Li3Co2SbO6 (C2/m) by PBE (remark: doubtful) -> largest spin moment on one atom 2.499 μB
Mn3Pd4O6F6 (I-43m) by r2SCAN -> largest spin moment on one atom 3.690 μB